First-principles data

- V2SeTe3 (P3m1), neutral Se-on-Te antisite (site 2 of 3), 24-atom cell, from the pure elements: PBE+D3(BJ) formation energy -0.64 eV